Calculated properties

Task: estimate the DFT (PBEsol) result for ordered Ga0.5Al0.5P0.5Sb0.5 [P-4m2] (pressurized to 3 GPa).
Answer: lowest optical phonon at the zone centre (negative if imaginary) 51.86 cm⁻¹, mean lattice thermal conductivity at 300 K 19.09 W/(m K), lattice thermal conductivity across the c axis at 300 K 22.02 W/(m K), lattice thermal conductivity along the c axis at 300 K 13.22 W/(m K) and mean lattice thermal conductivity at 300 K with a single isotope of each element 19.49 W/(m K)

Task: estimate the HISS result for K2HgSiSe4 [I-42m].
Answer: lowest optical phonon at the zone centre (negative if imaginary) 38.23 cm⁻¹

Q: What does DFT (PBEsol) give for ordered MgS0.25Se0.75 [Pm-3m] (-1.5% axial strain along [001] at fixed cross-section)?
A: The lowest optical phonon at the zone centre (negative if imaginary) is 77.48 cm⁻¹, the mean electronic relative permittivity is 6.381 and the long-wavelength refractive index (mean over directions) is 2.526.

Q: What does DFT (PBEsol) give for Cr3Al [Pm-3n] (fixed Cr3Si cell)?
A: The lowest optical phonon at the zone centre (negative if imaginary) is 194.4 cm⁻¹.

Task: estimate the PET-MAD-S 1.6 (machine-learned potential) result for Au2CdSnS3Se [Cm].
Answer: lowest optical phonon at the zone centre (negative if imaginary) 31.21 cm⁻¹

Task: estimate the PET-MAD-S 1.6 (machine-learned potential) result for ordered Cd0.25Hg0.5Zn0.25Te0.25S0.75 [Amm2] (+2.25% [010]/[001] shear strain).
Answer: lowest optical phonon at the zone centre (negative if imaginary) 19.49 cm⁻¹

Q: What does DFT (PBEsol) give for OsRuAs4 [P2/m]?
A: The lowest optical phonon at the zone centre (negative if imaginary) is 130.9 cm⁻¹.

Task: estimate the PET-OMAD-S (machine-learned potential) result for B19′ NiTi (under uniaxial strain of -2% in the [100] direction).
Answer: lowest optical phonon at the zone centre (negative if imaginary) 156.4 cm⁻¹